Computed values

When HfGeSiO$_{6}$ (P2) is calculated with PBE, the mean distance from the Hf site to its 4 nearest neighbours is 1.952 Å.